Computed values

solid Dy(C12H26N5)(C5H5)2 (C12H26N5 has SMILES CC(C)N=C(N=C(N(C)C)N(C)C)[N-]C(C)C), molecular crystal, space group P-1, 2 formula units per primitive cell
functional: rev-vdW-DF2
average Dy–N bond length: 2.308 angstrom
average Dy–C bond length: 2.673 angstrom
min. intermol. H-H dist.: 1.99 angstrom
shortest intermolecular d(C···H): 2.71 angstrom
min. intermol. C-C dist.: 3.50 angstrom